Simulation summary

With r²SCAN, we obtain for NdMnTi2O6 (P42/nmc) (remark: 4f moments left out; the magnetic order is undecided) a total magnetic moment per atom of 0.10 Bohr magnetons per atom.
Calculations on BeSi4O9 (P42) with a search for surface states (r2SCAN) (remark: may differ on a face or cut of like energy; a learned potential puts a cut that couldn't be used 0.79 J/m² lower) yield a computed extent of unoccupied surface states into the band gap of 0.14 eV, a computed extension of filled surface states into the gap from the valence band edge of 3.29 eV and a computed part of the energy gap Eg taken up by surface states of 3.43 eV.
With r2SCAN+rVV10, we obtain for the (101) surface plane of KBa4GaAs2Te3 (P21/c) (remark: perhaps lowered by a distortion) an E_surf of 0.45 J m-2.
Calculations on Sr6Bi2Mg2Te5 (R-3m) with HSE yield a computed band-gap energy of 1.52 eV.
Calculations on a neutral Si vacancy in Ac2Si2S7 (P-1) with r²SCAN yield a change in total cell magnetization due to one vacancy of 0.00 μB.
Calculations on the (112) surface plane of Ca2CuO3 (Immm) with r²SCAN yield an E_surf of 1.19 J m-2.
Calculations on corundum (Al2O3) with r²SCAN yield an ε_elec from r2SCAN of 3.06. As measured, it has an electronic permittivity of 3.1 (single crystal, 300 K).
With r²SCAN, we obtain for the (121) surface plane of Th2MoO5 (I4/m) an E_surf of 1.06 J m-2.
Calculations on the (011) surface of Ga8Al8GeSi3Sb8Te4 (P222) with r2SCAN+rVV10 yield an E_surf of 0.77 J m-2.
With r2SCAN+rVV10, we obtain for OsGe2 (C2/m) a bulk modulus B0 of 186 GPa.
With r²SCAN, we obtain for the (021) surface plane of MoNi3 (Pmmn) (spin-unpolarized) a vacuum work function of 4.89 eV.
Calculations on SrLa2SnF4 (R-3m) with r2SCAN, with faces that a learned potential relaxed and DFT didn't yield an E_f (5 nm NP, from slabs relaxed by MLIP, not DFT) of -3.136 eV/atom.
With r2SCAN+rVV10, we obtain for Zn2SnSiAs4 (I-42m) a total magnetic moment per atom of 0.00 Bohr magnetons per atom.
Calculations on Zn3MoN4 (P-43m) with HSE yield a computed smallest direct gap of 3.18 eV, a computed Eg^SOC of 2.59 eV, a crystallographic density Dx of 5.96 g/cm3 and a decomposition energy (negative if stable) of 34 meV atom⁻¹.
Calculations on MgInF5 (P-1) with r²SCAN yield a crystallographic density Dx of 4.01 g/cm3 and a cohesive energy of 4.40 eV/atom.
Calculations on the (01-1) surface of Li11RhMo6O24 (P1) with r²SCAN (remark: perhaps lowered by a distortion) yield an E_surf of 0.42 J m-2.
Calculations on RbLaYPt6 (P-3m1) with r²SCAN yield a ΔHf of -0.86 eV/atom.
Calculations on RhTiVO6 (P21) with r²SCAN yield an average volume per atom of 10.5 Å^3/atom.
Calculations on the (100) surface plane of Pb2UO5 (C2/c) (against: water) with HSE06, as a correction to r2SCAN+rVV10 yield an IP (HSE06) of 6.04 eV and an electron affinity χ calculated with HSE06 of 2.92 eV.
With r²SCAN, we obtain for the (0001) surface of Nb2AuC (P63/mmc) (remark: on the Nb side of (0001), next to Nb) an energy barrier for H2O dissociation from the molecularly adsorbed state (r²SCAN) of 0.34 eV, an EFS(H2O dissociation, adjacent fragments, r²SCAN) of -3.40 eV and a transition-state energy ETS for dissociative adsorption of H2O (r²SCAN) of -0.42 eV.
With r2SCAN+rVV10, we obtain for the (331) surface of In4AsP3 (P-43m) (remark: may be polar) an E_surf of 0.98 J m-2.
With r2SCAN, against HSE06's band edges, we obtain for the H interstitial in LaZnSbO (P4/nmm) a position of the defect's donor level below E_CBM of 0.39 eV, a deepest defect level measured from the nearest band edge of 0.19 eV, an EA − EV of 0.19 eV and an E_f(H_i⁺, EF = E_VBM) of 1.68 eV.
With r2SCAN+rVV10, we obtain for the (011) surface of RhAs (Pnma) a vacuum work function of 4.94 eV.
With an optimally tuned hybrid (PBE-based, with a spin-orbit correction), we obtain for In5RhTe3O18 (C2) a computed direct–fundamental bandgap difference (optimally tuned hybrid functional) of 0.07 eV.
Calculations on GeO2 (C2/m) with r²SCAN yield a crystallographic density Dx of 5.25 g/cm3, a decomposition energy (negative if stable) of 75 meV atom⁻¹ and a cohesive energy of 4.93 eV/atom. As measured, GeO2 (amorphous) has a density of 3.6 g/cm³. As measured, GeO2 (phase not stated) has a cohesive energy of 5.01 eV per atom (heats of formation).
Calculations on pyrochlore La2Ti2O7 (Fd-3m) with r2SCAN+U yield a bulk modulus B0 of 189 GPa.
With r2SCAN+rVV10, we obtain for MgSnTe2 (R-3m) a total magnetic moment per atom of 0.00 Bohr magnetons per atom.
With r2SCAN+rVV10, we obtain for Li2V7Si4S16 (P1) a largest local moment of 2.36 μB, a magnetic polarization J of 0.00 T and an energy by which FM order is favored over the best competing order of -26 meV per magnetic atom.
With r2SCAN, against HSE06's band edges, we obtain for a Mn-for-Ti substitution in tetragonal Zn2TiO4 an EA − EV of 3.13 eV and a depth of the deepest Mn level of 1.03 eV.
Calculations on NaAcMnWO6 (Pc) with r²SCAN yield a largest local moment of 4.08 μB, a magnetic polarization J of 0.00 T and an energy by which FM order is favored over the best competing order of -21 meV per magnetic atom.
Calculations on the (010) surface of La2Hg5Sn3 (Cmmm) with the study of adsorption in HSE06 (starting from r2SCAN's structures) yield a ΔE_O* (HSE06) of 1.05 eV.
Calculations on the (0001) surface of Ti6ON (P-31c) with RPA, on RPBE's structures yield a ΔE_ads of CO at the RPA level of -2.84 eV.